Relaxed structures from a DFT study of Na on Ga's site in GaAlSb2 (P-4m2)

They can include metastable forms and reference structures, such as a clean host or a free molecule. Learned potentials proposed many of the starting structures, and made any amorphous part.

A periodic cell (Al24Ga23NaSb48), relaxed in r2SCAN+rVV10:
96
Lattice="8.6766 0 -12.2576 4.3383 13.0149 -6.1288 8.6766 4.3383 12.2576" pbc="T T T"
Sb 10.848 8.678 -13.777
Sb 15.163 13.042 -13.833
Sb 10.859 13.058 -13.801
Ga 13.023 8.692 -12.26
Ga 13.019 13.018 -12.272
Ga 8.656 4.39 -12.206
Sb 17.326 15.153 -10.769
Sb 8.701 2.257 -10.736
Sb 13.021 6.516 -10.737
Sb 8.685 6.567 -10.731
Sb 8.704 10.866 -10.749
Sb 13.033 10.858 -10.739
Al 6.554 2.229 -9.228
Al 10.806 2.259 -9.197
Al 10.851 6.534 -9.189
Al 15.196 10.841 -9.184
Al 6.53 10.878 -9.203
Al 10.861 10.864 -9.194
Sb 6.501 4.348 -7.65
Sb 6.528 8.688 -7.67
Sb 10.853 8.702 -7.655
Sb 6.614 13.015 -7.686
Sb 10.879 4.384 -7.623
Sb 15.186 8.675 -7.644
Sb 10.911 13.023 -7.641
Sb 15.206 13.016 -7.647
Ga 8.717 13.044 -6.162
Ga 4.352 0.014 -6.135
Ga 8.679 4.352 -6.14
Ga 13.027 4.361 -6.086
Ga 8.68 8.683 -6.132
Ga 13.011 8.688 -6.127
Ga 13.057 13.024 -6.107
Ga 17.371 13.022 -6.121
Na 4.324 12.766 -5.918
Sb 4.34 2.154 -4.59
Sb 8.679 2.177 -4.622
Sb 4.33 6.43 -4.591
Sb 8.672 6.517 -4.608
Sb 13.015 6.544 -4.585
Sb 17.348 10.847 -4.605
Sb 8.707 10.862 -4.625
Sb 13.032 10.852 -4.596
Sb 13.014 15.194 -4.589
Sb 17.334 15.218 -4.64
Sb 4.35 10.373 -4.332
Al 6.516 2.167 -3.063
Al 10.841 2.166 -3.067
Al 6.507 6.508 -3.062
Al 10.836 6.511 -3.062
Al 10.858 10.846 -3.061
Al 19.509 10.852 -3.062
Al 15.19 15.197 -3.061
Al 19.466 15.216 -3.057
Al 2.156 2.172 -3.038
Al 15.165 6.479 -3.033
Al 6.572 10.825 -3.036
Al 15.187 10.844 -3.044
Sb 15.113 4.315 -1.553
Sb 2.144 4.348 -1.507
Sb 6.478 4.335 -1.521
Sb 10.775 4.337 -1.53
Sb 6.546 8.65 -1.48
Sb 10.855 8.677 -1.518
Sb 15.196 8.672 -1.514
Sb 10.843 13.02 -1.525
Sb 15.179 13.027 -1.521
Ga 12.975 4.367 -0.083
Ga 4.312 4.344 0
Ga 8.633 4.337 0.003
Ga 8.713 8.66 0.034
Ga 13.022 8.681 0.002
Ga 8.642 13.003 -0.043
Ga 13.008 13.035 0.011
Ga 17.341 13.056 0.004
Sb 4.33 2.178 1.53
Sb 8.689 6.491 1.545
Sb 13.032 6.505 1.508
Sb 8.677 10.852 1.515
Sb 13.012 10.856 1.52
Sb 13.007 15.197 1.544
Al 10.792 15.211 3.045
Al 6.495 2.181 3.069
Al 6.512 6.507 3.072
Al 10.875 6.504 3.065
Al 10.84 10.84 3.063
Al 15.18 10.854 3.061
Sb 6.506 4.345 4.622
Sb 10.854 4.347 4.615
Sb 10.844 8.67 4.607
Sb 10.836 13.018 4.583
Ga 8.681 4.338 6.138
Ga 13.005 8.644 6.136
Ga 8.675 8.661 6.143
Ga 13.015 12.899 6.07
Sb 8.668 6.5 7.675

A periodic cell (Al12Ga11NaSb24), relaxed in r2SCAN+rVV10 with forces of up to 0.14 eV/Å left:
48
Lattice="-4.3383 -8.6766 -6.1288 4.3383 -8.6766 6.1288 -8.6766 4.3383 6.1288" pbc="T T T"
Al -6.501 -6.463 -3.065
Sb -2.14 -8.668 -1.577
Sb -2.176 -13.102 -1.545
Sb -6.486 -8.669 -1.541
Sb -6.476 -4.304 -1.499
Sb -2.139 -4.275 -1.544
Ga -4.298 -8.675 -0.053
Ga -8.677 -4.313 -0.07
Ga -8.648 -8.692 -0.001
Ga -4.291 -4.324 -0.021
Na -0.139 -0.193 0.161
Sb -0.021 -10.895 1.431
Sb -0.02 -6.513 1.44
Sb -4.322 -10.84 1.469
Sb -8.646 -6.491 1.486
Sb -4.329 -6.51 1.485
Sb -8.654 -2.158 1.506
Sb -4.315 -2.139 1.474
Sb 0.037 -15.042 1.656
Sb 0.02 -2.525 1.792
Al -6.457 -10.901 3.037
Al -2.161 -10.859 3.015
Al -6.491 -6.517 3.034
Al -2.164 -6.508 3.02
Al -6.472 -2.153 3.024
Al -10.758 -6.559 3.088
Al -2.213 -2.209 3.101
Al -10.795 -2.112 3.066
Sb 2.078 -8.696 4.475
Sb -6.514 -12.994 4.626
Sb -6.515 -8.702 4.564
Sb -2.222 -8.686 4.567
Sb -2.204 -4.393 4.637
Sb -6.482 -4.336 4.572
Sb -6.448 0.03 4.558
Ga -0.01 -8.673 5.998
Ga -8.636 0.009 6.025
Ga -8.69 -8.748 6.054
Ga -4.368 -8.672 6.095
Ga -8.662 -4.363 6.067
Ga 0.003 -4.353 6.102
Ga -4.357 -4.36 6.157
Sb 0.027 -6.544 7.605
Sb -4.323 -6.539 7.668
Sb -4.327 -2.183 7.663
Al -6.555 -6.489 9.099
Al -6.559 -2.211 9.108
Al -2.106 -6.426 9.168

A periodic cell (Al24Ga23NaSb48), relaxed in r2SCAN+rVV10:
96
Lattice="8.6766 0 -12.2576 4.3383 13.0149 -6.1288 8.6766 4.3383 12.2576" pbc="T T T"
Sb 10.835 8.676 -13.773
Sb 10.855 13.049 -13.811
Sb 15.159 13.034 -13.836
Ga 13.017 8.692 -12.265
Ga 13.012 13.016 -12.281
Sb 8.695 10.856 -10.76
Sb 17.322 15.151 -10.779
Sb 8.684 2.234 -10.743
Sb 8.676 6.545 -10.741
Sb 13.01 6.513 -10.742
Sb 13.027 10.858 -10.746
Al 6.545 2.228 -9.23
Al 10.798 2.236 -9.216
Al 10.838 6.51 -9.199
Al 15.194 10.838 -9.198
Al 6.527 10.877 -9.211
Al 10.85 10.854 -9.211
Al 15.177 15.177 -9.207
Sb 6.52 8.678 -7.675
Sb 10.833 8.69 -7.676
Sb 15.18 8.672 -7.657
Sb 6.606 12.998 -7.677
Sb 10.907 13.013 -7.659
Sb 15.202 13.011 -7.659
Sb 6.488 4.344 -7.643
Sb 10.87 4.361 -7.633
Ga 12.992 8.686 -6.158
Ga 8.72 13.037 -6.177
Ga 8.673 4.347 -6.145
Ga 13.018 4.354 -6.103
Ga 8.672 8.679 -6.142
Ga 13.048 13.017 -6.128
Ga 17.365 13.017 -6.134
Na 4.275 12.759 -5.964
Sb 17.333 15.212 -4.653
Sb 4.33 2.142 -4.598
Sb 8.673 2.172 -4.628
Sb 4.321 6.428 -4.582
Sb 8.669 6.516 -4.614
Sb 13.003 6.545 -4.615
Sb 13.019 10.844 -4.618
Sb 17.343 10.847 -4.614
Sb 8.706 10.856 -4.633
Sb 13.004 15.189 -4.61
Sb 4.355 10.374 -4.348
Al 6.505 2.166 -3.074
Al 6.506 6.513 -3.068
Al 10.836 6.511 -3.075
Al 15.152 6.495 -3.068
Al 10.855 10.844 -3.072
Al 15.175 10.84 -3.066
Al 19.497 10.854 -3.061
Al 15.183 15.19 -3.084
Al 19.463 15.207 -3.068
Al 6.573 10.82 -3.041
Sb 15.069 4.326 -1.602
Sb 2.134 4.336 -1.516
Sb 6.464 4.332 -1.529
Sb 10.758 4.335 -1.544
Sb 6.544 8.65 -1.481
Sb 10.855 8.675 -1.528
Sb 15.191 8.672 -1.531
Sb 10.839 13.016 -1.536
Sb 15.172 13.021 -1.536
Ga 12.957 4.362 -0.096
Ga 8.639 13 -0.052
Ga 4.298 4.344 -0.009
Ga 8.621 4.336 -0.015
Ga 8.715 8.658 0.026
Ga 13.021 8.676 -0.009
Ga 17.325 8.721 0.034
Ga 13.003 13.032 -0.001
Ga 17.327 13.043 0.002
Sb 4.323 2.173 1.516
Sb 8.685 6.489 1.534
Sb 13.031 6.5 1.496
Sb 8.678 10.851 1.507
Sb 13.016 10.853 1.51
Sb 13.007 15.194 1.531
Al 10.874 6.497 3.05
Al 10.794 15.206 3.03
Al 6.489 2.174 3.053
Al 6.505 6.502 3.06
Al 10.843 10.841 3.051
Al 15.177 10.843 3.057
Sb 6.5 4.338 4.606
Sb 10.852 4.34 4.595
Sb 10.84 8.669 4.594
Sb 10.833 13.016 4.576
Ga 8.676 4.335 6.122
Ga 13.023 4.342 6.109
Ga 12.998 8.643 6.13
Ga 8.671 8.663 6.13
Ga 13.005 12.892 6.065
Sb 8.664 6.499 7.659
Al 10.826 6.495 9.209

A periodic cell (Al24Ga23NaSb48, charge -1, atomic moments summing to 0.5 μB), relaxed in r2SCAN+rVV10:
96
Lattice="8.6766 0 -12.2576 4.3383 13.0149 -6.1288 8.6766 4.3383 12.2576" pbc="T T T"
Sb 10.851 13.047 -13.794
Sb 15.172 13.041 -13.808
Sb 10.813 8.646 -13.736
Ga 13.018 8.686 -12.251
Ga 8.692 12.994 -12.26
Ga 13.017 13.015 -12.27
Ga 8.676 4.323 -12.212
Ga 8.648 8.65 -12.22
Sb 17.343 15.168 -10.755
Sb 8.694 2.178 -10.737
Sb 8.671 6.5 -10.712
Sb 13.018 6.515 -10.733
Sb 8.696 10.829 -10.748
Sb 13.022 10.86 -10.729
Al 6.567 2.222 -9.217
Al 10.803 2.236 -9.198
Al 6.504 6.51 -9.178
Al 10.846 6.511 -9.185
Al 15.197 10.845 -9.193
Al 6.548 10.913 -9.195
Al 10.85 10.856 -9.193
Sb 6.52 8.706 -7.67
Sb 10.842 8.689 -7.654
Sb 15.209 13.02 -7.652
Sb 6.489 4.35 -7.632
Sb 10.875 4.366 -7.616
Sb 15.183 8.682 -7.649
Sb 6.541 13.024 -7.65
Sb 10.902 13.023 -7.646
Ga 8.693 13.049 -6.193
Ga 4.337 4.28 -6.122
Ga 8.676 4.351 -6.135
Ga 13.025 4.361 -6.095
Ga 8.672 8.692 -6.128
Ga 13.007 8.685 -6.133
Ga 13.051 13.021 -6.124
Ga 17.371 13.016 -6.121
Na 4.346 12.607 -5.846
Sb 4.341 2.136 -4.599
Sb 8.68 2.176 -4.615
Sb 4.33 6.418 -4.596
Sb 8.675 6.526 -4.607
Sb 13.021 6.543 -4.593
Sb 17.35 10.848 -4.605
Sb 8.692 10.881 -4.629
Sb 13.023 10.854 -4.603
Sb 13.012 15.192 -4.595
Sb 17.339 15.212 -4.634
Sb 4.341 10.268 -4.212
Al 6.516 2.165 -3.068
Al 10.848 2.174 -3.071
Al 6.51 6.509 -3.063
Al 10.843 6.513 -3.065
Al 10.847 10.848 -3.065
Al 15.186 10.828 -3.05
Al 19.514 10.839 -3.058
Al 15.19 15.183 -3.065
Al 2.186 2.14 -3.048
Al 15.171 6.476 -3.042
Al 6.597 10.816 -2.996
Al 19.434 15.174 -3.004
Sb 2.151 4.333 -1.518
Sb 6.48 4.339 -1.521
Sb 10.794 4.344 -1.526
Sb 15.166 4.344 -1.523
Sb 6.562 8.643 -1.454
Sb 10.859 8.681 -1.514
Sb 15.203 8.667 -1.511
Sb 10.845 13.019 -1.519
Sb 15.18 13.012 -1.52
Ga 13.004 4.36 -0.08
Ga 4.314 4.332 0.005
Ga 8.646 4.333 -0.006
Ga 13.034 8.671 0.007
Ga 8.655 13.01 -0.024
Ga 13.011 13.038 0.012
Ga 8.727 8.646 0.054
Sb 4.327 2.17 1.535
Sb 13.038 6.499 1.522
Sb 8.689 10.854 1.525
Sb 13.021 10.858 1.522
Sb 8.694 6.479 1.558
Sb 13.018 15.197 1.551
Al 6.496 2.176 3.066
Al 6.508 6.505 3.073
Al 10.882 6.494 3.069
Al 10.856 10.849 3.07
Al 10.808 15.243 3.061
Sb 6.51 4.343 4.622
Sb 10.854 4.335 4.615
Sb 10.847 8.673 4.609
Sb 10.84 13.036 4.589
Ga 8.683 4.339 6.143
Ga 8.676 8.661 6.138
Ga 13.016 12.891 6.079
Sb 8.678 6.508 7.675

A periodic cell (Al24Ga23NaSb48, charge -1, atomic moments summing to 0.5 μB), relaxed in r2SCAN+rVV10:
96
Lattice="8.6766 0 -12.2576 4.3383 13.0149 -6.1288 8.6766 4.3383 12.2576" pbc="T T T"
Na 12.983 12.831 -18.2
Al 10.842 6.502 -15.315
Sb 10.834 8.664 -13.767
Sb 10.856 13.049 -13.803
Sb 15.164 13.036 -13.824
Ga 13.02 8.686 -12.263
Ga 13.017 13.015 -12.272
Ga 8.674 4.381 -12.205
Ga 8.673 8.702 -12.246
Sb 8.701 10.859 -10.753
Sb 17.332 15.16 -10.769
Sb 8.694 2.277 -10.69
Sb 13.018 6.515 -10.735
Sb 8.682 6.556 -10.726
Sb 13.028 10.855 -10.735
Al 6.551 2.235 -9.2
Al 10.82 2.249 -9.184
Al 6.513 6.521 -9.186
Al 10.852 6.531 -9.185
Al 15.197 10.84 -9.187
Al 6.548 10.895 -9.199
Al 10.856 10.866 -9.196
Sb 6.519 8.702 -7.668
Sb 10.843 8.704 -7.654
Sb 6.588 13.011 -7.666
Sb 6.491 4.366 -7.631
Sb 10.885 4.384 -7.616
Sb 15.188 8.677 -7.639
Sb 10.914 13.028 -7.644
Sb 15.217 13.017 -7.649
Ga 8.717 13.039 -6.178
Ga 4.359 0.009 -6.135
Ga 4.335 4.313 -6.117
Ga 8.684 4.353 -6.139
Ga 13.034 4.369 -6.085
Ga 8.673 8.684 -6.127
Ga 13.005 8.695 -6.131
Ga 13.063 13.026 -6.116
Ga 17.378 13.017 -6.118
Sb 4.344 2.162 -4.603
Sb 8.682 2.178 -4.621
Sb 4.332 6.452 -4.593
Sb 8.674 6.519 -4.603
Sb 13.015 6.554 -4.588
Sb 17.351 10.847 -4.599
Sb 8.702 10.871 -4.624
Sb 13.031 10.859 -4.596
Sb 13.015 15.195 -4.589
Sb 17.341 15.21 -4.625
Sb 4.349 10.446 -4.36
Al 6.518 2.168 -3.07
Al 10.846 2.168 -3.07
Al 6.507 6.506 -3.059
Al 10.839 6.509 -3.056
Al 10.855 10.843 -3.062
Al 15.191 15.189 -3.056
Al 2.188 2.143 -3.039
Al 15.161 6.482 -3.034
Al 6.569 10.818 -3.033
Al 15.188 10.838 -3.042
Al 19.475 15.187 -3.038
Sb 15.093 4.32 -1.567
Sb 2.147 4.336 -1.516
Sb 6.469 4.335 -1.521
Sb 10.779 4.336 -1.522
Sb 6.547 8.655 -1.481
Sb 10.858 8.678 -1.511
Sb 15.203 8.673 -1.505
Sb 10.844 13.016 -1.519
Sb 15.182 13.021 -1.514
Ga 12.977 4.352 -0.066
Ga 4.307 4.332 0.008
Ga 8.629 4.334 0.002
Ga 8.709 8.653 0.036
Ga 13.03 8.672 0.01
Ga 8.643 13.004 -0.037
Ga 13.012 13.033 0.017
Sb 4.332 2.169 1.534
Sb 13.034 6.498 1.521
Sb 8.681 10.85 1.518
Sb 13.019 10.852 1.528
Sb 8.689 6.489 1.55
Sb 13.016 15.197 1.553
Al 10.795 15.211 3.045
Al 6.498 2.175 3.072
Al 6.509 6.507 3.075
Al 10.873 6.499 3.07
Al 10.845 10.841 3.067
Sb 6.514 4.344 4.625
Sb 10.854 4.341 4.621
Sb 10.844 8.67 4.612
Sb 10.844 13.022 4.588
Ga 13.018 12.915 6.089
Ga 8.684 4.343 6.151
Ga 8.68 8.658 6.152
Sb 8.675 6.504 7.693

A periodic cell (Al12Ga11NaSb24), relaxed in HSE06:
48
Lattice="-4.3383 -8.6766 -6.1288 4.3383 -8.6766 6.1288 -8.6766 4.3383 6.1288" pbc="T T T"
Na -4.329 -8.503 -5.732
Al -6.6 -6.462 -3.033
Sb -6.505 -8.681 -1.552
Sb -2.155 -8.683 -1.565
Sb -2.185 -13.096 -1.54
Sb -6.513 -4.287 -1.492
Sb -2.13 -4.26 -1.5
Ga -4.323 -8.672 -0.051
Ga -8.727 -4.341 -0.066
Ga -4.317 -4.327 -0.017
Sb -0.001 -10.859 1.491
Sb -4.336 -10.842 1.464
Sb -8.683 -6.511 1.494
Sb -4.349 -6.512 1.486
Sb 0.002 -6.52 1.494
Sb -8.677 -2.169 1.494
Sb -4.34 -2.147 1.487
Sb 0.005 -2.409 1.708
Sb 0.006 -14.707 1.877
Al -6.474 -10.928 3.023
Al -2.183 -10.858 3.013
Al 2.148 -6.598 3.037
Al -6.518 -6.52 3.026
Al -2.181 -6.513 3.017
Al -6.503 -2.166 3.021
Al -10.811 -6.57 3.087
Al -2.209 -2.213 3.074
Al -10.757 -2.106 3.121
Sb -6.498 -8.715 4.534
Sb -6.538 -13.029 4.586
Sb -2.208 -8.686 4.557
Sb 2.21 -8.712 4.6
Sb -2.207 -4.387 4.61
Sb -6.503 -4.344 4.563
Sb -6.479 0.005 4.557
Ga -8.672 -8.682 6.022
Ga 0.013 -8.698 5.988
Ga -4.359 -8.681 6.09
Ga -4.363 -4.368 6.136
Ga -0.015 -4.357 6.101
Ga -8.664 -4.339 6.084
Ga -8.628 0.007 6.084
Ga -4.336 -0.024 6.12
Sb -0.011 -6.556 7.587
Sb -4.333 -6.542 7.651
Sb -4.34 -2.195 7.651
Al -6.517 -6.472 9.152
Al -2.134 -6.467 9.165

A periodic cell (Al12Ga11NaSb24, charge -1, net moment 1 μB), relaxed in HSE06:
48
Lattice="-4.3383 -8.6766 -6.1288 4.3383 -8.6766 6.1288 -8.6766 4.3383 6.1288" pbc="T T T"
Na -4.325 -8.411 -5.817
Al -2.17 -10.926 -3.054
Al -6.598 -6.486 -3.019
Sb -6.506 -8.708 -1.559
Sb -2.154 -8.704 -1.572
Sb -2.175 -13.095 -1.548
Sb -6.517 -4.308 -1.497
Sb -2.116 -4.28 -1.484
Ga -4.322 -8.67 -0.051
Ga -8.726 -4.34 -0.053
Ga -4.318 -4.332 -0.01
Sb -4.328 -10.846 1.454
Sb -0.003 -10.836 1.475
Sb -8.692 -6.517 1.499
Sb -4.345 -6.516 1.495
Sb -0.006 -6.511 1.484
Sb -8.679 -2.173 1.498
Sb -4.328 -2.158 1.5
Sb 0.007 -2.267 1.632
Sb 0.013 -14.701 1.892
Al -6.466 -10.917 3.018
Al -2.178 -10.868 3.017
Al 2.143 -10.838 3.035
Al 2.136 -6.598 3.037
Al -6.522 -6.525 3.031
Al -2.175 -6.526 3.033
Al -6.5 -2.168 3.031
Al -2.168 -2.241 3.068
Al -10.753 -2.119 3.143
Sb -6.507 -13.031 4.547
Sb -6.504 -8.717 4.541
Sb -2.201 -8.702 4.557
Sb 2.185 -8.719 4.564
Sb -2.215 -4.39 4.612
Sb -6.506 -4.348 4.564
Sb -6.497 -0.001 4.571
Ga -8.679 -8.654 6.048
Ga 0.017 -8.71 6.005
Ga -4.357 -8.684 6.097
Ga -4.366 -4.375 6.146
Ga -0.011 -4.364 6.098
Ga -8.674 -4.322 6.095
Ga -4.336 -0.025 6.117
Ga -8.63 0.034 6.151
Sb -0.005 -6.557 7.586
Sb -4.341 -2.191 7.647
Sb -4.343 -6.547 7.656
Al -2.132 -6.491 9.166

A periodic cell (Al12Ga11NaSb24, charge -2), relaxed in HSE06:
48
Lattice="-4.3383 -8.6766 -6.1288 4.3383 -8.6766 6.1288 -8.6766 4.3383 6.1288" pbc="T T T"
Al -2.184 -10.915 -3.029
Al -6.492 -6.443 -3.034
Al -2.177 -6.403 -3.014
Sb -6.495 -8.671 -1.558
Sb -2.143 -8.659 -1.603
Sb -2.16 -13.085 -1.527
Sb -6.483 -4.302 -1.477
Sb -2.107 -4.269 -1.481
Ga -4.296 -8.655 -0.059
Ga -0.037 -13.044 0.039
Ga -8.659 -8.687 -0.003
Ga -0.019 -8.672 -0.028
Na -12.98 -4.315 0.017
Ga -8.671 -4.311 -0.013
Ga -4.292 -4.315 0.01
Ga 0.027 -4.309 0.063
Sb -4.317 -10.816 1.462
Sb -0.034 -10.842 1.456
Sb -8.697 -6.504 1.522
Sb -4.343 -6.509 1.515
Sb -0.033 -6.518 1.475
Sb -8.703 -2.155 1.548
Sb -4.321 -2.148 1.534
Sb 0.006 -2.267 1.648
Sb 0.018 -15.059 1.661
Al -6.453 -10.855 3.026
Al -2.172 -10.849 3.049
Al 2.094 -10.846 3.025
Al 2.101 -6.56 3.035
Al -6.522 -6.519 3.058
Al -2.177 -6.519 3.063
Al -2.152 -2.223 3.099
Al -6.505 -2.147 3.056
Sb -6.369 -13.012 4.476
Sb 2.094 -8.712 4.492
Sb -6.554 -8.693 4.592
Sb -2.222 -8.69 4.595
Sb -2.218 -4.375 4.638
Sb -6.508 -4.334 4.583
Sb -6.503 0.019 4.6
Ga 0.005 -8.702 6.036
Ga -4.386 -8.677 6.126
Ga -0.001 -4.361 6.122
Ga -4.369 -4.37 6.178
Sb 0.043 -6.56 7.612
Sb -4.354 -6.54 7.696
Sb -4.348 -2.174 7.676
Al -2.101 -6.498 9.156

A periodic cell (Al12Ga11NaSb24, net moment 2 μB), relaxed in HSE06:
48
Lattice="-4.3383 -8.6766 -6.1288 4.3383 -8.6766 6.1288 -8.6766 4.3383 6.1288" pbc="T T T"
Na -4.312 -8.574 -5.702
Al -6.606 -6.501 -3.048
Sb -6.502 -8.692 -1.552
Sb -2.163 -8.679 -1.561
Sb -2.188 -13.07 -1.533
Sb -6.488 -4.319 -1.535
Sb -2.136 -4.294 -1.521
Ga -8.696 -4.339 -0.069
Ga -4.327 -8.676 -0.032
Ga -4.317 -4.344 -0.02
Sb -4.343 -10.841 1.488
Sb 0.003 -10.793 1.501
Sb -8.662 -6.511 1.482
Sb -4.343 -6.513 1.494
Sb 0.006 -6.52 1.513
Sb -8.667 -2.176 1.482
Sb -4.348 -2.157 1.465
Sb 0.001 -2.502 1.722
Sb -0.003 -14.718 1.825
Al -2.179 -10.85 3.023
Al -6.51 -6.519 3.038
Al -2.18 -6.515 3.033
Al -6.498 -2.177 3.02
Al -6.487 -10.901 3.055
Al 2.157 -10.805 3.053
Al 2.16 -6.574 3.062
Al -10.788 -6.548 3.08
Al -2.238 -2.208 3.074
Al -10.763 -2.132 3.101
Sb -6.468 -0.005 4.546
Sb -6.505 -13.03 4.587
Sb -6.505 -8.698 4.559
Sb -2.217 -8.687 4.562
Sb 2.194 -8.697 4.617
Sb -2.207 -4.377 4.607
Sb -6.499 -4.342 4.562
Ga -0.005 -8.691 6.005
Ga -4.363 -8.67 6.112
Ga -8.682 -8.586 6.052
Ga -4.367 -4.357 6.147
Ga -8.663 -4.314 6.086
Ga -0.022 -4.338 6.116
Ga -8.627 -0.048 6.061
Ga -4.334 -0.026 6.121
Sb -0.025 -6.542 7.587
Sb -4.342 -6.527 7.658
Sb -4.337 -2.186 7.658
Al -2.149 -6.473 9.176

A periodic cell (Al12Ga11NaSb24), relaxed in DD-RSH-CAM:
48
Lattice="-4.3383 -8.6766 -6.1288 4.3383 -8.6766 6.1288 -8.6766 4.3383 6.1288" pbc="T T T"
Na -4.329 -8.498 -5.719
Al -6.604 -6.464 -3.033
Sb -6.505 -8.681 -1.558
Sb -2.153 -8.683 -1.571
Sb -2.187 -13.098 -1.55
Sb -6.517 -4.287 -1.496
Sb -2.129 -4.259 -1.507
Ga -4.322 -8.672 -0.052
Ga -8.738 -4.341 -0.069
Ga -4.317 -4.327 -0.019
Sb 0.001 -10.865 1.493
Sb -4.337 -10.841 1.471
Sb -8.685 -6.509 1.499
Sb -4.349 -6.511 1.491
Sb 0.003 -6.515 1.499
Sb -8.677 -2.17 1.498
Sb -4.34 -2.145 1.49
Sb 0.005 -2.397 1.709
Sb 0.005 -14.712 1.884
Al -6.476 -10.933 3.026
Al -2.181 -10.86 3.012
Al 2.148 -6.603 3.04
Al -6.519 -6.52 3.025
Al -2.18 -6.512 3.016
Al -6.503 -2.166 3.021
Al -10.811 -6.568 3.087
Al -2.211 -2.21 3.072
Al -10.755 -2.108 3.122
Sb -6.496 -8.717 4.524
Sb -6.476 0.007 4.548
Sb -6.563 -13.03 4.59
Sb -2.206 -8.687 4.551
Sb 2.236 -8.714 4.605
Sb -2.209 -4.386 4.604
Sb -6.503 -4.344 4.557
Ga -8.671 -8.689 6.017
Ga 0.023 -8.698 5.981
Ga -4.359 -8.681 6.089
Ga -4.364 -4.369 6.138
Ga -0.016 -4.357 6.101
Ga -8.664 -4.338 6.086
Ga -8.625 0.014 6.081
Ga -4.335 -0.025 6.121
Sb -0.014 -6.559 7.59
Sb -4.333 -6.543 7.659
Sb -4.341 -2.196 7.659
Al -6.518 -6.469 9.154
Al -2.135 -6.463 9.166

A periodic cell (Al12Ga11NaSb24, charge -1, net moment 1 μB), relaxed in DD-RSH-CAM:
48
Lattice="-4.3383 -8.6766 -6.1288 4.3383 -8.6766 6.1288 -8.6766 4.3383 6.1288" pbc="T T T"
Na -4.324 -8.404 -5.805
Al -2.169 -10.925 -3.054
Al -6.6 -6.487 -3.021
Sb -2.177 -13.098 -1.556
Sb -6.506 -8.708 -1.566
Sb -2.152 -8.703 -1.579
Sb -6.523 -4.309 -1.5
Sb -2.114 -4.279 -1.49
Ga -4.321 -8.669 -0.052
Ga -8.736 -4.339 -0.055
Ga -4.319 -4.332 -0.013
Sb -4.329 -10.843 1.461
Sb -0.002 -10.841 1.476
Sb -8.694 -6.515 1.503
Sb -4.346 -6.515 1.5
Sb -0.005 -6.504 1.49
Sb -8.679 -2.173 1.504
Sb -4.328 -2.156 1.503
Sb 0.007 -2.253 1.634
Sb 0.012 -14.708 1.898
Al -6.467 -10.922 3.021
Al -2.176 -10.871 3.016
Al 2.141 -10.837 3.035
Al 2.136 -6.604 3.04
Al -6.524 -6.525 3.03
Al -2.175 -6.527 3.033
Al -6.499 -2.168 3.029
Al -2.17 -2.239 3.066
Al -10.753 -2.119 3.142
Sb -6.503 -8.719 4.532
Sb -6.531 -13.033 4.552
Sb -2.199 -8.704 4.553
Sb 2.211 -8.723 4.569
Sb -2.216 -4.39 4.606
Sb -6.505 -4.348 4.558
Sb -6.493 0 4.563
Ga -8.679 -8.664 6.045
Ga 0.028 -8.711 5.999
Ga -4.357 -8.683 6.097
Ga -4.367 -4.375 6.149
Ga -0.011 -4.363 6.099
Ga -8.673 -4.32 6.096
Ga -8.627 0.043 6.148
Ga -4.335 -0.026 6.118
Sb -0.006 -6.561 7.589
Sb -4.344 -6.548 7.664
Sb -4.342 -2.191 7.656
Al -2.133 -6.488 9.167

A periodic cell (Al12Ga11NaSb24, charge -2), relaxed in DD-RSH-CAM:
48
Lattice="-4.3383 -8.6766 -6.1288 4.3383 -8.6766 6.1288 -8.6766 4.3383 6.1288" pbc="T T T"
Al -2.184 -10.911 -3.035
Al -6.492 -6.448 -3.041
Al -2.174 -6.412 -3.017
Sb -6.5 -8.67 -1.56
Sb -2.146 -8.663 -1.597
Sb -2.161 -13.077 -1.528
Sb -6.489 -4.305 -1.485
Sb -2.114 -4.273 -1.489
Ga -4.302 -8.655 -0.055
Ga -0.035 -13.057 0.042
Ga -8.659 -8.686 0
Ga -0.019 -8.673 -0.019
Na -12.978 -4.317 0.011
Ga -8.678 -4.311 -0.015
Ga -4.299 -4.315 0.01
Ga 0.026 -4.297 0.06
Sb -4.316 -10.817 1.468
Sb -0.032 -10.85 1.465
Sb -8.695 -6.502 1.525
Sb -4.344 -6.508 1.521
Sb -0.029 -6.51 1.481
Sb -8.698 -2.155 1.547
Sb -4.322 -2.148 1.538
Sb 0.003 -2.254 1.65
Sb 0.019 -15.075 1.663
Al -6.455 -10.86 3.026
Al 2.1 -10.842 3.027
Al 2.107 -6.555 3.039
Al -2.173 -10.85 3.051
Al -6.523 -6.521 3.059
Al -2.176 -6.519 3.062
Al -2.153 -2.219 3.099
Al -6.504 -2.148 3.057
Sb -6.377 -13.01 4.474
Sb 2.102 -8.708 4.489
Sb -6.553 -8.697 4.584
Sb -2.219 -8.689 4.591
Sb -2.217 -4.375 4.632
Sb -6.51 -4.336 4.58
Sb -6.5 0.018 4.595
Ga 0.012 -8.701 6.038
Ga -4.385 -8.676 6.123
Ga -0.003 -4.361 6.123
Ga -4.369 -4.369 6.175
Sb 0.04 -6.56 7.616
Sb -4.349 -6.538 7.693
Sb -4.347 -2.174 7.676
Al -2.103 -6.494 9.161
